Formula, Case, Theory, Remark, Result
rutile TiO2 codoped with 1 In_Ti and 1 Sb_Ti per 16 f.u., "lowest-energy config. found, stress σ = 0, s.g. P1", r²SCAN+rVV10, not checked against measurements; the rutile cell can't hold a distortion that may lower it, greatest distance of any O atom from its ideal site 0.18 Å
perovskite BaZrO3 with 1 Zr replaced by Nb and 1 O by N in a supercell of 8 formula units, "lowest-energy config. found, stress σ = 0, s.g. P4", r²SCAN+rVV10, not checked against measurements, greatest distance of any O atom from its ideal site 0.07 Å; greatest distance of any N atom from its ideal site 0.09 Å